Crystal	Space group	Functional	Remark	Result
PaDySe₄	C2/m, monoclinic	HSE	4f levels left out	theoretical min. direct gap 1.97 eV; theoretical electronic band gap E_g with SOC included 1.65 eV; theoretical direct gap E_g,dir with spin-orbit coupling included 1.79 eV
NpK₃Cl₇	Cm, monoclinic	HSE	-	theoretical min. direct gap 3.21 eV
PdY₂BaO₅	P4/mbm, tetragonal	HSE	-	theoretical min. direct gap 4.06 eV; theoretical electronic band gap E_g with SOC included 3.89 eV
SnMnCu₂Se₂S₂	C2, monoclinic	HSE	-	theoretical min. direct gap 1.09 eV; theoretical electronic band gap E_g with SOC included 1.09 eV
Ca₂Ba₂Sb₂O	I4/mmm, tetragonal	HSE	-	theoretical min. direct gap 0.95 eV; theoretical electronic band gap E_g with SOC included 0.72 eV; theoretical direct gap E_g,dir with spin-orbit coupling included 0.72 eV
PbSO₃	Pnma, orthorhombic	HSE	-	theoretical min. direct gap 4.97 eV; theoretical electronic band gap E_g with SOC included 4.37 eV; theoretical direct gap E_g,dir with spin-orbit coupling included 4.37 eV
SrB₂S₄	P2₁/c, monoclinic	HSE	-	theoretical min. direct gap 3.82 eV; theoretical electronic band gap E_g with SOC included 3.82 eV
AlFe₂Ba₂F₁₁	P3₂, trigonal	r2SCAN+U	-	theoretical min. direct gap 3.26 eV
Bi₂Sr₂O₅	Ima2, orthorhombic	r²SCAN	-	theoretical min. direct gap 2.30 eV; theoretical electronic band gap E_g with SOC included 1.66 eV
TaNpRbO₆	Imma, orthorhombic	r²SCAN	-	theoretical min. direct gap 1.92 eV; theoretical electronic band gap E_g with SOC included 1.60 eV
LaLi₂NaAs₂	P3̄m1, trigonal	HSE	-	theoretical min. direct gap 1.63 eV; theoretical electronic band gap E_g with SOC included 0.98 eV
CsH₅P₂O₈	P2₁/c, monoclinic	HSE	-	theoretical min. direct gap 7.47 eV; theoretical electronic band gap E_g with SOC included 7.45 eV
Cu₂SiTe₃	Cc, monoclinic	HSE	-	theoretical min. direct gap 1.00 eV; theoretical electronic band gap E_g with SOC included 0.67 eV; theoretical direct gap E_g,dir with spin-orbit coupling included 0.80 eV
C₁₀H₁₆Br₄Se	C2/c, monoclinic	r2SCAN+rVV10	-	theoretical min. direct gap 3.14 eV
K5MnH8	Cmmm	HSE	-	theoretical min. direct gap 2.56 eV
PuPS₄	P1̄, triclinic	HSE	-	theoretical min. direct gap 2.73 eV
ZnSb2O(PO4)2	P212121	HSE	-	theoretical min. direct gap 5.09 eV; theoretical electronic band gap E_g with SOC included 5.04 eV; theoretical direct gap E_g,dir with spin-orbit coupling included 5.04 eV
Al2PuAmO6	Cm	HSE	-	theoretical min. direct gap 1.79 eV
Cr₃MnNa₃Se₈	R3̄m, rhombohedral	HSE	-	theoretical min. direct gap 0.76 eV
VCdKCl₆	Cc, monoclinic	HSE	-	theoretical min. direct gap 3.05 eV
V₂CuSrO₇	Pnma, orthorhombic	HSE	-	theoretical min. direct gap 3.97 eV
C₁₈H₂₈Cl₄N₄O₁₀S₂Zn	P1̄, triclinic	HSE	-	theoretical min. direct gap 4.42 eV; theoretical electronic band gap E_g with SOC included 4.42 eV
CdCaRb₂Sb₂	Ibam, orthorhombic	HSE	-	theoretical min. direct gap 1.78 eV; theoretical electronic band gap E_g with SOC included 1.59 eV; theoretical direct gap E_g,dir with spin-orbit coupling included 1.63 eV
NiSbO₂Cl	P2₁/m, monoclinic	HSE	-	theoretical min. direct gap 3.34 eV; theoretical electronic band gap E_g with SOC included 3.23 eV